Computed values

At the GGA-PBEsol level, Ce2PdIn8 (P4/mmm, tetragonal) (4 GPa) shows a change in volume of -4.835 %.
At the r²SCAN level, Ag3InAl2Se6 (I-4) (at 2 GPa) shows a change in volume of -3.245 %.
At the r2SCAN+D3(BJ) level, 6R-TaSe2 (R3m, rhombohedral) (3 GPa) shows a change in volume of -5.727 %.
At the r2SCAN+D3(BJ) level, C7H6N4S (P-1) (at 0.5 GPa) shows a change in volume of -3.897 %.
At the r²SCAN level, Ga5N2PSb2 (R3m) (at 2.5 GPa) shows a change in volume of -2.991 %.
According to HSE, Mg2SnSiN4 (I-42m, tetragonal) (4.5 GPa) has a change in volume of -2.499 %.
According to r²SCAN, SrPtGa2Si (I4mm, tetragonal) (2.5 GPa) has a change in volume of -2.734 %.
At the HSE level, tetragonal SrSnO3 (I4/mcm) (at 3 GPa) shows a change in volume of -1.769 %.
According to r²SCAN, Pd2AuBi4 (R-3m, rhombohedral) (1 GPa) has a change in volume of -1.130 %.
According to r2SCAN+rVV10, CO2 (Cmce) (at 1 GPa) (remark: doubtful) has a change in volume of -6.622 %.
At the r²SCAN level, PdAuSb2 (P-3m1) (at 2 GPa) shows a change in volume of -1.858 %.
At the GGA-PBEsol level, Sn5SSe3Te (R3m, rhombohedral) (2 GPa) shows a change in volume of -3.356 %.
According to r²SCAN, In3Al2B2N7 (I4mm, tetragonal) (6 GPa) has a change in volume of -4.344 %.
At the r²SCAN level, 21R-SiC (R3m) (at 6 GPa) shows a change in volume of -2.482 %.
According to r²SCAN, Hf3Mo2C2N3 (R3m) (at 5 GPa) has a change in volume of -1.920 %.
According to r²SCAN, BaNiCl6 (R-3m, rhombohedral) (1 GPa) has a change in volume of -3.511 %.
According to r²SCAN, PbRu2S6 (P-31m, trigonal) (4 GPa) has a change in volume of -3.780 %.
According to r2SCAN+D3(BJ), InSbSeTe2 (R3m, rhombohedral) (6 GPa) has a change in volume of -11.74 %.
According to r2SCAN+D3(BJ), C12H4N4S3 (Pna2_1, orthorhombic) (1.5 GPa) has a change in volume of -8.228 %.
According to HSE06+D3, CdSn3O4 (I4mm, tetragonal) (8 GPa) has a change in volume of -12.12 %.
According to r²SCAN, HfAu2 (I4/mmm, tetragonal) (3 GPa) has a change in volume of -1.673 %.
At the r²SCAN level, α-CTa2 (P-3m1, trigonal) (5 GPa) shows a change in volume of -1.750 %.
At the r²SCAN level, SnTi3C2Se2 (P3m1) (at 6 GPa) shows a change in volume of -6.072 %.
According to r²SCAN, Y2SiCrO8 (I-4, tetragonal) (4 GPa) has a change in volume of -2.297 %.
According to HSE06+D3, InGa2TeSe2 (P3m1, trigonal) (2 GPa) has a change in volume of -7.561 %.
At the GGA-PBEsol level, Mo3Co3Cu (R3m, rhombohedral) (8 GPa) shows a change in volume of -3.222 %.
According to r²SCAN, NiCu3Al (I4mm) (at 5 GPa) has a change in volume of -2.843 %.
At the r²SCAN level, V2Co4PtGeSi4 (I4mm, tetragonal) (2.5 GPa) shows a change in volume of -1.102 %.
According to r2SCAN+D3(BJ), HfSnSe2Te2 (P3m1, trigonal) (3 GPa) has a change in volume of -7.801 %.
According to r²SCAN, YCuSi (P4/nmm, tetragonal) (6 GPa) has a change in volume of -5.220 %.
At the r2SCAN+D3(BJ) level, Mo2Re2S7Se (P3m1, trigonal) (1.5 GPa) shows a change in volume of -3.169 %.
At the r²SCAN level, Zr2MnZn (P4/mmm) (at 7.5 GPa) shows a change in volume of -4.917 %.